DFT results

Task: estimate the SevenNet-l3i5 (machine-learned potential) result for Cu2SnGeO6 [R3].
Answer: elastic constant C11 232.9 GPa, elastic constant C12 171.7 GPa, elastic constant C13 96.96 GPa, elastic constant C33 198.6 GPa and elastic constant C44 -50.33 GPa

Task: estimate the SevenNet-l3i5 (machine-learned potential) result for YBiTeSe [R3m].
Answer: elastic constant C11 25.41 GPa, elastic constant C12 89.37 GPa, elastic constant C13 31.62 GPa, elastic constant C33 36.77 GPa and elastic constant C44 -249.5 GPa

Q: What does MACE-MPA-0+D3(BJ) (machine-learned potential) give for KLiNb2O6 [R3]?
A: The elastic constant C11 is 123.9 GPa, the elastic constant C12 is 20.87 GPa, the elastic constant C13 is 34.67 GPa, the elastic constant C33 is 183.8 GPa and the elastic constant C44 is -12.32 GPa.

Q: What does PET-OMat-S (machine-learned potential) give for Ir2Ni2SiGe [P3m1]?
A: The elastic constant C11 is 273.6 GPa, the elastic constant C12 is 239.8 GPa, the elastic constant C13 is 165.9 GPa, the elastic constant C33 is 230.3 GPa and the elastic constant C44 is 11.63 GPa.

Q: What does CHGNet 0.3.0 (machine-learned potential) give for TiVO4 [R-3m]?
A: The elastic constant C11 is 301.9 GPa, the elastic constant C12 is 178.7 GPa, the elastic constant C13 is 234.3 GPa, the elastic constant C33 is 279.5 GPa and the elastic constant C44 is 107.9 GPa.

Q: What does SevenNet-l3i5 (machine-learned potential) give for AgNO3 [R3m]?
A: The elastic constant C11 is 56.77 GPa, the elastic constant C12 is 48.02 GPa, the elastic constant C13 is 9.20 GPa, the elastic constant C33 is 25.25 GPa and the elastic constant C44 is 0.08 GPa.

Task: estimate the PBEsol result for TiPd2Ir [Fm-3m] (remark: doubtful: the cell is unstable against strain in DFT).
Answer: elastic constant C11 126.8 GPa, elastic constant C12 273.5 GPa and elastic constant C44 89.20 GPa

Task: estimate the rev-vdW-DF2 result for ZnSnO2 [P4mm].
Answer: elastic constant C11 92.04 GPa, elastic constant C12 84.77 GPa, elastic constant C13 7.78 GPa, elastic constant C33 17.06 GPa and elastic constant C44 -4.79 GPa